Computed values

The recoil ejection of H from the surface of α-cristobalite SiO2(101) with 4.9 F per nm², then modified (added HF: 0.6 per nm²) (kick along the outward normal to the H atom, which has 1 H-O bond to the surface and is outermost, 1.63 nm² cell at 0 K, one trajectory after a recoil of 6.58 eV) was studied in r²SCAN molecular dynamics, where its potential energy change ΔV at 1.6 fs along the trajectory equals 1.87 eV, its potential energy change ΔV at 3.65 fs along the trajectory equals 4.08 eV, its potential energy change ΔV at 6.97 fs along the trajectory equals 5.02 eV, its potential energy change ΔV at 11.71 fs along the trajectory equals 5.40 eV and its potential energy change ΔV at 17.71 fs along the trajectory equals 5.58 eV.
Within r²SCAN molecular dynamics, one impact of a neutral 50 eV Ar atom on partially Cl-substituted H–Si(111), one H per top Si atom before 5.2 H→Cl exchanges per nm² (incident along the normal, on a line that passes 1.16 Å from Cl 2.0 Å above the top and 1.16 Å from Si 0.1 Å below the top, slab at 0 K, depths below the host's highest atom, negative above it) (remark: one trajectory, not a mean) is found to have a potential energy change ΔV at 23.3 fs along the trajectory of 9.29 eV, a potential energy change ΔV at 28.7 fs along the trajectory of 4.74 eV, a potential energy change ΔV at 77.5 fs along the trajectory of 26.03 eV, a potential energy change ΔV at 195.4 fs along the trajectory of 30.64 eV, a potential energy change ΔV at 332.3 fs along the trajectory of 28.04 eV and a potential energy change ΔV at 443.6 fs along the trajectory of 27.42 eV.
The recoil ejection of Hf(NH2) from the surface of monoclinic HfO2(001), aminated, with areal densities of 3.8 nm⁻² bridging NH2 and 3.8 nm⁻² bridging OH (kick along the outward normal to the group Hf(NH2) as a whole with ligands that it shared with its neighbours, which has 5 Hf-O and 1 N-Hf bonds to the surface and whose Hf lies 2.15 Å below the highest atom, 1.06 nm² cell at 0 K, one trajectory after a recoil of 14.65 eV) was studied in r²SCAN molecular dynamics (remark: may be off, as the trajectory didn't conserve energy well), where its potential energy change ΔV at 14.8 fs along the trajectory equals 1.90 eV, its potential energy change ΔV at 29.8 fs along the trajectory equals 3.79 eV, its potential energy change ΔV at 46.3 fs along the trajectory equals 5.71 eV, its potential energy change ΔV at 65.8 fs along the trajectory equals 8.00 eV, its potential energy change ΔV at 92.8 fs along the trajectory equals 9.90 eV and its potential energy change ΔV at 128.8 fs along the trajectory equals 10.28 eV.
The recoil ejection of Mo from the surface of F/Mo(100) at a coverage of 5.1 atoms/nm² (kick along the outward normal to the Mo atom, which has 9 Mo-Mo and 1 Mo-F bonds to the surface and lies 1.48 Å below the highest atom, 0.79 nm² cell at 0 K, one trajectory after a recoil of 7.082 eV) was studied in r²SCAN molecular dynamics, where its potential energy change ΔV at 15.25 fs along the trajectory equals 1.42 eV, its potential energy change ΔV at 32.52 fs along the trajectory equals 2.29 eV, its potential energy change ΔV at 51.16 fs along the trajectory equals 3.71 eV, its potential energy change ΔV at 74.04 fs along the trajectory equals 4.39 eV, its potential energy change ΔV at 103.46 fs along the trajectory equals 5.14 eV and its potential energy change ΔV at 136.15 fs along the trajectory equals 5.76 eV.
Within r²SCAN molecular dynamics, one impact of a neutral 25 eV Xe atom on bare W(110) (incident along the normal, on a line that passes 0.87 Å from W at the top and 0.84 Å from W 2.1 Å below the top, slab at 0 K, depths below the host's highest atom, negative above it) (remark: one trajectory, not a mean) is found to have a potential energy change ΔV at 273.8 fs along the trajectory of 5.22 eV and a potential energy change ΔV at 399.8 fs along the trajectory of 6.08 eV.